Q: What does r²SCAN+rVV10 give for the ligand transfer F* + SiI(CH3)3 → I* + SiF(CH3)3, which hands I to a top Li atom (originally bonded to 5 F) on LiF(100) (1.18 nm² cell) (remark: the product has a lower form)?
A: The d(I–Li) of the new bond in the product is 2.71 Å.